compound & symmetry & system & theory & remark & result \\
\hline
layered hexagonal (held flat) AlN with Mg on 25% of the cation sites and Hf on 25% of the cation sites, with the dopants filling adjacent basal planes in turn & - & Al$_{24}$Mg$_{12}$Hf$_{12}$N$_{48}$ supercell, cell shape and volume relaxed to zero stress & HSE06 on r2SCAN+rVV10 geometries & not checked against measurements & energy relative to the wurtzite phase 7.9 meV per formula unit \\
rutile tin(IV) oxide & P4$_{2}$/mnm, tetragonal & osmium atom occupying a tin lattice site, charge +3, spin 1/2, about D2h symmetry, nucleus: Sn with 6 O at 2.03 to 2.18 Å, 3.24 Å from the atom with the most spin, mean of 2 alike & r2SCAN on HSE06 geometries & - & net spin within the atom's Voronoi cell 0.021 electrons \\
cubic diamond (carbon) & - & germanium–vacancy pair (Ge$_{C}$–V$_{C}$), charge 0, spin 1, about D3d symmetry, nucleus: Ge with 6 C at 2.02 to 2.03 Å, part of the defect, 2.02 Å from the atom with the most spin & PBEsol on HSE06 geometries & the isotropic part lacks core polarization & ⁷³Ge Fermi contact hyperfine interaction 26.6 MHz; ⁷³Ge dipolar hyperfine constant T (A∥ = a$_{iso}$ + 2T) -0.57 MHz \\
one Y atom on a free-standing 1H-MoTe$_{2}$ sheet with an isolated Mo vacancy & - & adsorption geometry, 62-atom sheet under periodic boundary conditions & HSE06+rVV10 on r2SCAN+rVV10 geometries & - & energy of the highest occupied state referenced to the atom-side vacuum level -4.45 eV; lowest unoccupied eigenvalue aligned to the electrostatic vacuum potential on the atom's side -3.63 eV \\
RhCl(CO)$_{2}$* → Rh(CO)$_{2}$* + Cl* on Si-terminated RhSi(011) (MnP type, b < a < c) with 20.2 Rh nm⁻² preadsorbed & - & supercell area of 1.58 nm² & harmonic transition-state theory on r2SCAN+rVV10//rev-vdW-DF2 & the same calculation in rev-vdW-DF2 missed its lab check on clean surfaces' barriers; the surface itself rearranges; may be too fast, as any rise to the separated fragments isn't counted & log10 γ at 300 °C, γ = reaction probability per gas-surface collision 0.0 \\
Ga$_{3}$AlP$_{4}$ & P$\bar{4}$3m, cubic & iron atom occupying an aluminum lattice site, ordered phase of the alloy & DFT-HSE06 & this method missed its lab check & upper limit of the stable charge-state range 0.00 e; lower limit of the stable charge states -1 e \\
the aqueous cleavage of the Si-Si bond of SiH(OSiH3)(SiH3)-SiH3 (a cluster model of silicon's native oxide) by water (helped by NH3) & - & 3 further explicit waters, etchant at 1 mol/L, an alternative to the lowest path found, associative path & r2SCAN-D4/SMD//B3LYP-D4 & this method missed its lab check & Gibbs energy of activation at 25 °C taken as the largest increase from the reactants or any preceding minimum 60.4 kJ mol⁻¹ \\
GaN(10$\bar{1}$0) passivated by one OH on each outermost Ga and one H on each outermost N, after replacing 1.0 OH per nm² by Cl & - & 0.99 nm² supercell & r2SCAN+rVV10 & from a provisional projection & bond-averaged Cl-Ga ICOHP for added Cl atoms with Ga coordination number 1 -6.58 eV; mean ICOBI per Cl–Ga bond, added Cl with 1 Ga neighbours 0.81 \\
pristine a-Al$_{2}$O$_{3}$ after substitution of S for 0.9 O/nm² & - & reaction O(surface) + 1/2 S2(g) → S(surface) + 1/2 O2(g), 1.11 nm² supercell & HSE06//r2SCAN+rVV10 & not checked against measurements; one patch of a glass that a learned potential made & mean energy of reaction for building up this coverage from zero 1.78 eV \\
amorphous gallium-zinc oxide (5:1 Ga:Zn) & - & Zn atom (bonded to 4 O; 3.67 Å from the defect) at interstitial H (charge -1; as H on metal; nearest metals Ga at 1.7 Å, Ga at 1.8 Å, Ga at 2.8 Å, Ga at 3.0 Å and Ga at 3.6 Å) & HSE06 on r2SCAN geometries & such values missed their lab check; a learned potential made the glass; usually not the lowest form at this charge; includes a lasting rearrangement of the glass & ⁶⁷Zn C_Q -13.5 MHz \\
tetragonal P42/nmc Hf$_{0.5}$Zr$_{0.5}$O$_{2}$ with Y substituting 12.5% of the cation sites and F substituting 6.25% of the anion sites & - & fully relaxed, single Hf$_{14}$Zr$_{14}$Y$_{4}$O$_{60}$F$_{4}$ SQS & DFT-r2SCAN & the same calculation in r2SCAN+rVV10 missed its lab check & ΔE vs. Pca2_1 37.3 meV per formula unit \\
O vacancy with 2 Al in place of Hf and Zr beside it near the interface of orthorhombic Hf0.5Zr0.5O2(100) on amorphous SiO2 & - & 0.3 Å from interface 1, on the orthorhombic Hf$_{0.5}$Zr$_{0.5}$O$_{2}$ side & TASK & one site in one model; involves a charge at which the stack's own anions bond to each other; the same calculation in HSE06 missed its lab check & Fermi energy, from the orthorhombic Hf$_{0.5}$Zr$_{0.5}$O$_{2}$ VBM, at which charge states +2 and 0 are equally stable 0.65 eV \\